Pt4AgZn3 (No. 139) by SevenNet-l3i5 (machine-learned potential) => E_form -0.44 eV per atom
La4PTe2O (No. 10) by BEEF-vdW (remark: doubtful: it includes the strain energy of another functional's geometry) => E_form -1.84 eV per atom